DFT results

When Rb2AgInCl6 double perovskite (Fm-3m) (on the lattice of Cs2AgInCl6) is calculated with GGA-PBEsol, the average nearest-neighbor distance is 2.770 Å and the Rb-site bond length averaged over the 12 nearest neighbours is 3.668 Å. When Sr2HfZrO6 (P4/m) (on the lattice of Sr2HfTiO6) is calculated with GGA-PBEsol, the average nearest-neighbor distance is 2.123 Å and the Zr-site bond length averaged over the 6 nearest neighbours is 2.039 Å. When Cd1 Hg1 Te4 Zn2 (Cm) (+3% uniaxial deformation along [010], cell otherwise fixed) is calculated with GGA-PBE, the average nearest-neighbor distance is 2.752 Å, the smallest first-neighbour distance of cadmium is 2.865 Å and the longest Cd–X distance (X = first-shell neighbor) is 2.877 Å. When MgGd2Ge2 (P4/mbm) (+1.5% uniaxial strain along [001], other dimensions held) is calculated with GGA-PBE, the average nearest-neighbor distance is 2.808 Å, the smallest first-neighbour distance of germanium is 2.556 Å and the longest Ge–X distance (X = first-shell neighbor) is 2.556 Å. We ran GGA-PBEsol on As2 Cd2 O7 (Fd-3m) (in the Cd2Sb2O7 lattice) and found that its average nearest-neighbor distance is 2.037 Å and its As-site bond length averaged over the 6 nearest neighbours is 1.962 Å. We ran GGA-PBEsol on a free-standing 2D crystal of Mo1 Te8 W3 and found that its average nearest-neighbor distance is 2.705 Å, its thickness d from the bottommost to the topmost atom is 3.615 Å, its unit cell dimension a is 6.978 Å and its Te-site bond length averaged over the 3 nearest neighbours is 2.706 Å. When wurtzite BeTe ((0001) plane strained biaxially by +1.5%, remaining dimensions unchanged) is calculated with GGA-PBE, the average nearest-neighbor distance is 2.473 Å, the smallest first-neighbour distance of tellurium is 2.473 Å and the longest Te–X distance (X = first-shell neighbor) is 2.478 Å. We ran GGA-PBEsol on a free-standing 2D crystal of Ge1 Se1 (biaxially strained in plane by -1.5%) and found that its average nearest-neighbor distance is 2.507 Å, its thickness d from the bottommost to the topmost atom is 2.680 Å, its smallest first-neighbour distance of germanium is 2.507 Å and its longest Ge–X distance (X = first-shell neighbor) is 2.667 Å.